Compound & Space group & observed & Functional & Result \\
\hline
SnMg$_5$Se$_4$Te$_2$ & P3m1, trigonal & - & GGA-PBEsol & density 3.734 g/cm³; mean distance to the nearest neighbour 2.636 Å; lattice constant a 4.379 Å; lattice constant c 21.73 Å; mean distance from the Sn site to its 4 nearest neighbours 2.934 Å \\
Nb$_4$CrCN$_4$ & I4mm, tetragonal & - & GGA-PBEsol & density 7.914 g/cm³; mean distance to the nearest neighbour 2.105 Å; lattice constant a 3.082 Å; lattice constant c 21.72 Å; mean distance from the Nb site to its 6 nearest neighbours 2.185 Å \\
beta-Ti3Au & Pm-3n & a = 5.094 Å (A15) & r²SCAN & density 8.588 g/cm³; mean distance to the nearest neighbour 2.619 Å; lattice constant a 5.088 Å; mean distance from the Ti site to its 14 nearest neighbours 2.956 Å \\
Bi$_7$PS$_{12}$ & Pm, monoclinic & - & HSE06+D3 & density 6.314 g/cm³; mean distance to the nearest neighbour 2.555 Å; lattice constant a 11.16 Å; lattice constant b 3.889 Å; lattice constant c 11.38 Å; β of the conventional cell 91.09 ° \\
Cd$_4$ZnS$_4$Te & Imm2, orthorhombic & - & GGA-PBEsol & density 5.068 g/cm³; mean distance to the nearest neighbour 2.508 Å; lattice constant a 4.154 Å; lattice constant b 4.155 Å; lattice constant c 29.27 Å; mean distance from the Zn site to its 4 nearest neighbours 2.379 Å \\
NbPtCo$_2$ & Amm2, orthorhombic & - & GGA-PBEsol & density 13.01 g/cm³; mean distance to the nearest neighbour 2.558 Å; lattice constant a 4.227 Å; lattice constant b 5.290 Å; lattice constant c 9.270 Å; mean distance from the Pt site to its 12 nearest neighbours 2.644 Å \\
SrBa$_2$PbTe$_4$ & P2/m, monoclinic & - & GGA-PBEsol & density 5.856 g/cm³; mean distance to the nearest neighbour 3.332 Å; lattice constant a 8.242 Å; lattice constant b 4.765 Å; lattice constant c 8.269 Å; β of the conventional cell 109.5 ° \\
C$_{13}$H$_6$Te$_{12}$ & P$\bar{1}$, triclinic & - & rVV10 & density 4.365 g/cm³; mean distance to the nearest neighbour 1.581 Å; lattice constant a 7.053 Å; lattice constant b 10.28 Å; lattice constant c 18.98 Å; mean distance from the Te site to its 2 nearest neighbours 2.151 Å \\